Simulation summary

When the gas-phase ligand exchange WCl6 + BH3 → WHCl5 + BH2Cl is calculated with ωB97M-V//ωB97X-D3(BJ) (remark: not checked against measurements), the enthalpy of reaction at 298 K is -31.7 kJ mol⁻¹, the ΔG_rxn (100 °C, 1 bar) is -49.4 kJ mol⁻¹, the ΔG_rxn (200 °C, 1 bar) is -54.1 kJ mol⁻¹, the ΔG_rxn (300 °C, 1 bar) is -58.7 kJ mol⁻¹ and the ΔG_rxn (400 °C, 1 bar) is -63.3 kJ mol⁻¹. When an interstitial carbon atom in Al₃Ni (Pnma) is calculated with RPBE + defect scattering theory (remark: not checked against measurements), the Tr(Δρ_0)/(3c) (c → 0) is 34.2 μΩ cm per at.%. We ran RPBE on Mg₂Ni₃Si Laves phase (remark: not checked against measurements) and found that its electron-phonon interaction constant lambda is 0.146, its transport electron-phonon coupling constant λ_tr along a is 0.164, its c-axis transport electron–phonon coupling constant is 0.169 and its Allen-Dynes logarithmic average phonon frequency is 21.4 meV. We ran ωB97M-V//r2SCAN+rVV10 on dicobalt hexacarbonyl tert-butylacetylene adsorbed on bare AlN(10-10) (coverage 0.59 per nm², reacted: 2 of its C on 1 N, 4 of its O on 1 Al, 1 of its Co on 1 Al, rearranged, and in the adsorbate 1 C-C and 1 Co-C bonds formed) (remark: not checked against measurements; other products may be lower) and found that its E_ads for reactive adsorption from the gas phase (negative if exothermic) is -6.34 eV. When polar orthorhombic (Pca21) ZrO2 with Ba on 3.12% of the cation sites and compensating vacancies on 1.56% of the O sites ((111) film at 0% biaxial strain, one quasi-random Zr31BaO63 cell) is calculated with LDA (remark: not checked against measurements), the average clamped static dielectric constant is 24.8, the ε_zz^S (static, z along the film normal) is 25.0, the one third of the trace of the optical dielectric tensor is 5.47, the κ along the long axis a (static, fixed strain) is 21.6, the ε_b at fixed strain (static) is 26.2 and the ε_33^S (static, polar axis c) is 26.7. We ran ωB97M-V//ωB97X-D3(BJ) on the gas-phase dissociative electron attachment e⁻ + OiPr → iPr⁻ + O (parent molecule: isopropoxyl radical) (remark: not checked against measurements) and found that its thermodynamic threshold (T = 0 K) is 4.26 eV. We ran RPBE on Al self-diffusion in the Σ5 (210)[001] symmetric tilt GB of fcc Al (remark: the same calculation in r2SCAN missed its lab check) and found that its vacancy migration barrier along [001] (Al vacancy) is 0.25 eV, its vacancy migration barrier along [12̄0] (Al vacancy) is 0.25 eV and its activation energy for Al self-interstitial migration along [001] is 0.27 eV. We ran rev-vdW-DF2 on freestanding 1T-ZrSe₂ monolayer with one Bi adatom (remark: such values missed their lab check) and found that its (+/2+) thermodynamic transition level above the valence band edge is -0.29 eV, its (+/2+) thermodynamic transition level below the conduction band edge is 0.75 eV and its (+2/+1) charge transition level relative to the vacuum level is -6.06 eV. When the gas-phase dissociation CuCl(CNMe)⁺ → CuCl + CNMe⁺ (CNMe: methyl isocyanide) is calculated with ωB97M-V//ωB97X-D3(BJ) (remark: not checked against measurements; unsure, as CCSD(T) disagrees; the double hybrid and the other functionals disagree), the D(0 K) is 4.58 eV. We ran optB88-vdW//r2SCAN+rVV10 on bis(ethylbenzene)molybdenum adsorbed on amorphous SiO₂ with 4.1 OH/nm² (1.45 nm² cell) (remark: not checked against measurements; one patch of a glass that a learned potential made; the slab has a lower form) and found that its molecular ΔE_ads (negative for binding) is -1.46 eV. When the reaction [C4H9O3P]H* + Ru(EtCp)2 → [C4H9O3P]Ru(EtCp)* + EtCpH (Ru(EtCp)2 = bis(ethylcyclopentadienyl)ruthenium) at a full inhibitor layer of butylphosphonic acid (bound by BuPO3H2 + OH* → PC4H10O3* + H2O; 4.7 per nm²), less one molecule per cell, on amorphous Ta₂O₅ with 4.7 OH/nm² (1.27 nm² cell, gas at 10 Pa) is calculated with transition-state theory on rev-vdW-DF2//r2SCAN+rVV10 (remark: not checked against measurements; from a constrained structure, not a true saddle; one patch of a glass that a learned potential made; the reference layer relaxed to a lower form; the separated products may be too high; the slab has a lower form; with estimated vibrations), the log10(r_net / s⁻¹) per site at 150 °C, competing reactions neglected is -17.7, the log10(r_net / s⁻¹) per site at 250 °C, competing reactions neglected is -13.4 and the log10(r_net / s⁻¹) per site at 350 °C, competing reactions neglected is -10.6. We ran PBE0-D3(BJ)//ωB97X-D3(BJ) on the electron-induced loss of a singly charged bromine cation from gas-phase SF₄Br leaving neutral SF₄ and 2 free electrons (remark: not checked against measurements; a species has a lower, rearranged form; the neutral has a lower form) and found that its thermodynamic threshold (T = 0 K) is 11.23 eV.